Calculated properties

bare monoclinic ZrO2(-111), C atom (bonded to 3 H and Al; one of 2 alike) of intact adsorbed AlMe2(OiPr), coverage 0.75 per nm² by r²SCAN ΔSCF on r²SCAN+rVV10 geometries (remark: its lab check passed, but had no case like this) → core-level C 1s binding energy (from the vacuum level of the adsorbate-free surface, calibrated to one measured line) 288.56 eV
bare TiN(100), C atom (bonded to 3 H and C) of intact adsorbed RuCpEt(CO)2, coverage 0.86 per nm² by RPBE ΔSCF on r²SCAN+rVV10 geometries (remark: its lab check passed, but had no case like this; the hole is probably overscreened in this small cell) → core-level C 1s binding energy (from the Fermi level, calibrated to one measured line) 285.49 eV
amorphous InGaZnO4 surface with OH at an areal density of 6.9 nm⁻², C atom (in C12H29N3Ta; bonded to N and 3 C) of the adsorbed product of the step O-H* + Ta(NtBu)(NEt2)3 → O-Ta(NtBu)(NEt2)2* + HNEt2, θ = 0.86 nm⁻² by HSE06 ΔSCF on r²SCAN+rVV10 geometries (remark: its lab check passed, but had no case like this; one small patch, and a learned potential made the glass; the surface is metastable, as it has a lower form; the product may have lower forms) → core-level C 1s binding energy (from the vacuum level of the adsorbate-free surface, calibrated to one measured line) 290.41 eV
bare Ta(110), C atom (in C5H12AlO; bonded to H, O and 2 C) of reacted AlMe2(OiPr) (split into C5H12AlO (on Ta) and H (on Ta)), coverage 0.81 per nm² by RPBE ΔSCF on r²SCAN+rVV10 geometries (remark: its lab check passed, but had no case like this; other products may be lower) → core-level C 1s binding energy (from the Fermi level, calibrated to one measured line) 286.64 eV
α-cristobalite SiO2(101) with 4.9 Q³ silanols/nm², C atom (in C4H13N2O3Si; bonded to 2 H, N and O) of the adsorbed product of the step O-SiH(NMe2)2* + O3 → O-SiH(NMe2)(NMeCH2-OOOH)* (earlier: SiH(NMe2)3 binds at O-H and loses NMe2 as HNMe2), θ = 0.61 nm⁻² by PBEsol ΔSCF on r²SCAN+rVV10 geometries (remark: its lab check passed, but had no case like this; the product may have lower forms) → core-level C 1s binding energy (from the vacuum level of the adsorbate-free surface, calibrated to one measured line) 292.85 eV
clean GaN(10-10), C atom (in CHO2; bonded to H and 2 O) of reacted HCOOH (split into CHO2 (on Ga) and H (on N)), θ = 1.01 nm⁻² by r²SCAN ΔSCF on r²SCAN+rVV10 geometries (remark: its lab check passed, but had no case like this; other products may be lower; less sure, as electrons probably drifted into a level that the hole pulls down) → core-level C 1s binding energy (from the vacuum level of the adsorbate-free surface, calibrated to one measured line) 293.54 eV
bare Mo(110), C atom (in CH3Zn; bonded to 3 H and Zn) of reacted ZnMe2 (split into CH3Zn (on Mo) and CH3 (on Mo)), coverage 0.89 per nm² by r²SCAN ΔSCF on r²SCAN+rVV10 geometries (remark: its lab check passed, but had no case like this; other products may be lower; a charge-transfer final state, so the main line may lie higher) → core-level C 1s binding energy (from the Fermi level, calibrated to one measured line) 282.88 eV
hydroxylated α-Al2O3(0001) (15.3 bridging OH/nm²), C atom (in a molecule with no bond to the surface; bonded to 4 C) of intact adsorbed tBuCOOH, θ = 0.73 nm⁻² by PBEsol ΔSCF on r²SCAN+rVV10 geometries → core-level C 1s binding energy (from the vacuum level of the adsorbate-free surface, calibrated to one measured line) 290.25 eV
uncovered (0001) face of cobalt, C atom (bonded to H, 2 C and Co; one of 5 alike) of intact adsorbed CoCp(CO)2, θ = 1.19 nm⁻² by RPBE ΔSCF on r²SCAN+rVV10 geometries (remark: its lab check passed, but had no case like this) → core-level C 1s binding energy (from the Fermi level, calibrated to one measured line) 284.44 eV
amorphous Si2N2O surface with NH2, OH and NH densities of 1.7, 3.4 and 3.4 nm⁻², respectively, C atom (bonded to 3 H and C) of intact adsorbed MeCHO, θ = 0.85 nm⁻² by PBEsol ΔSCF on r²SCAN+rVV10 geometries (remark: its lab check passed, but had no case like this; one small patch, and a learned potential made the glass; the surface is metastable, as it has a lower form; at best metastable, as a reacted form is lower) → core-level C 1s binding energy (from the vacuum level of the adsorbate-free surface, calibrated to one measured line) 290.13 eV
bare Pt(111), C atom (in CH3Al; bonded to 3 H and Al) of reacted AlMe3 (split into CH3Al (on Pt) and 2 × CH3 (on Pt)), coverage 0.94 per nm² by RPBE ΔSCF on r²SCAN+rVV10 geometries (remark: its lab check passed, but had no case like this; other products may be lower) → core-level C 1s binding energy (from the Fermi level, calibrated to one measured line) 283.36 eV
bare 4H-SiC(11-20), surface C atom (bonded to 3 Si, and to C of the adsorbate; 0.1 Å above the adsorbate-free surface's top heavy atom) beside intact adsorbed acetic acid, coverage 0.93 per nm² by r²SCAN ΔSCF on r²SCAN+rVV10 geometries (remark: at best metastable, as a reacted form is lower) → core-level C 1s binding energy (from the vacuum level of the adsorbate-free surface, calibrated to one measured line) 289.00 eV, core-level C 1s binding-energy shift (relative to the substrate's own line) 1.19 eV, initial-state part of the C 1s shift (relative to the substrate's own line) 1.16 eV, final-state (screening) part of the C 1s shift (relative to the substrate's own line) 0.03 eV
bare Ti(0001), C atom (in C2H3O; bonded to 3 H and C) of reacted acetic acid (split into C2H3O (on Ti) and OH (on Ti)), coverage 0.84 per nm² by PBEsol ΔSCF on r²SCAN+rVV10 geometries (remark: its lab check passed, but had no case like this; other products may be lower) → core-level C 1s binding energy (from the Fermi level, calibrated to one measured line) 285.03 eV
hydroxylated m-HfO2(-111) surface with terminal OH, bridging OH and H2O coverages of 2.3, 2.3 and 2.3 nm⁻², C atom (in C4F5; bonded to 2 F and C) of reacted hexafluorobutadiene (split into F (on Hf) and C4F5 (on O)), θ = 0.76 nm⁻² by r²SCAN ΔSCF on r²SCAN+rVV10 geometries (remark: its lab check passed, but had no case like this; other products may be lower; less sure, as electrons probably drifted into a level that the hole pulls down) → core-level C 1s binding energy (from the vacuum level of the adsorbate-free surface, calibrated to one measured line) 294.02 eV
hexagonal La2O3(0001) hydroxylated to 10.0 OH groups/nm², C atom (bonded to 3 F and C; one of 2 alike) of intact adsorbed hexafluoroacetylacetone (enol), θ = 0.83 nm⁻² by PBEsol ΔSCF on r²SCAN+rVV10 geometries (remark: its lab check passed, but had no case like this; one of several forms of this termination; the surface is metastable, as it has a lower form; a bond of the surface opens; a little less sure, as it converged slowly) → core-level C 1s binding energy (from the vacuum level of the adsorbate-free surface, calibrated to one measured line) 295.52 eV
SH- and H-passivated Ge(100)-2×1 (one of each per dimer, SH lining one side of the row and H the other), C atom (in C2H5Zn; bonded to 3 H and C) of the adsorbed product of the step S-H* + ZnEt2 → S-ZnEt* + C2H6, θ = 0.78 nm⁻² by HSE06 ΔSCF on r²SCAN+rVV10 geometries (remark: its lab check passed, but had no case like this; the product may have lower forms) → core-level C 1s binding energy (from the vacuum level of the adsorbate-free surface, calibrated to one measured line) 289.34 eV
H_fcc/Ru(0001) at θ_H = 1, C atom (in C8H23N2Si; bonded to 2 H, N and C; C-N 1.50 Å, C-C 1.51 Å; one of 2 alike) of reacted SiH2(NEt2)2 (turned into C8H23N2Si (with H from the slab, on Ru)), θ = 0.63 nm⁻² by r²SCAN ΔSCF on r²SCAN+rVV10 geometries (remark: its lab check passed, but had no case like this; other products may be lower) → core-level C 1s binding energy (from the Fermi level, calibrated to one measured line) 286.63 eV
bare Cu(111), C atom (bonded to O and Co, and to Cu of the surface; one of 4 alike) of intact adsorbed dicobalt hexacarbonyl tert-butylacetylene, coverage 0.67 per nm² by r²SCAN ΔSCF on r²SCAN+rVV10 geometries (remark: its lab check passed, but had no case like this; partly dissociated, with a bond stretched by over 18%) → core-level C 1s binding energy (from the Fermi level, calibrated to one measured line) 285.90 eV
bixbyite In2O3(111) fluorinated to 3.4 bridge-bonded F atoms nm⁻², C atom (in C3H9Si; bonded to 3 H and Si; one of 3 alike) of reacted SiMe3Cl (split into C3H9FSi (with F from the slab, with no bond to the surface) and Cl (on In)), θ = 0.56 nm⁻² by r²SCAN ΔSCF on r²SCAN+rVV10 geometries (remark: its lab check passed, but had no case like this; other products may be lower) → core-level C 1s binding energy (from the vacuum level of the adsorbate-free surface, calibrated to one measured line) 289.84 eV
bare Rh(111), C atom (in CH3; bonded to 3 H, and to 2 Rh of the surface) of the adsorbed product of the step OMe* → O* + CH3* (earlier: OMe is adsorbed alone), coverage 1.01 per nm² by r²SCAN ΔSCF on r²SCAN+rVV10 geometries (remark: the product may have lower forms) → core-level C 1s binding energy (from the Fermi level, calibrated to one measured line) 283.45 eV
clean β-Si3N4(10-10) surface, C atom (in C6H6N; bonded to H and 2 C; one of 4 alike) of reacted aniline (split into C6H6N (on Si) and H (on N)), θ = 0.76 nm⁻² by HSE06 ΔSCF on r²SCAN+rVV10 geometries (remark: its lab check passed, but had no case like this; other products may be lower; less sure, as electrons probably drifted into a level that the hole pulls down) → core-level C 1s binding energy (from the vacuum level of the adsorbate-free surface, calibrated to one measured line) 291.12 eV
hydroxyl-terminated wurtzite ZnO(0001) with bridging OH at a surface density of 5.6 nm⁻², C atom (in C3H9Si; bonded to 3 H and Si; one of 3 alike) of reacted SiHMe3 (split into C3H9Si (on O) and H (on Zn)), θ = 0.92 nm⁻² by HSE06 ΔSCF on r²SCAN+rVV10 geometries (remark: its lab check passed, but had no case like this; the slab has an unscreened polarization field; the slab's own field lowers the top's lines by roughly 0.2 eV against the substrate's; other products may be lower) → core-level C 1s binding energy (from the vacuum level of the adsorbate-free surface, calibrated to one measured line) 287.22 eV
clean Cu2O(111), C atom (bonded to 3 H and Si; one of 3 alike) of intact adsorbed SiMe3(NMe2), θ = 0.81 nm⁻² by HSE06 ΔSCF on r²SCAN+rVV10 geometries (remark: its lab check passed, but had no case like this; another termination may be more stable; the surface is metastable, as it has a lower form) → core-level C 1s binding energy (from the vacuum level of the adsorbate-free surface, calibrated to one measured line) 289.55 eV
clean NiSi(010) surface (indexed in Pnma with b as the shortest axis), C atom (bonded to 2 H, N and C; one of 2 alike) of intact adsorbed SiH3(NEt2), θ = 0.89 nm⁻² by RPBE ΔSCF on r²SCAN+rVV10 geometries (remark: its lab check passed, but had no case like this; the thin slab distorts; the surface is metastable, as it has a lower form) → core-level C 1s binding energy (from the Fermi level, calibrated to one measured line) 285.92 eV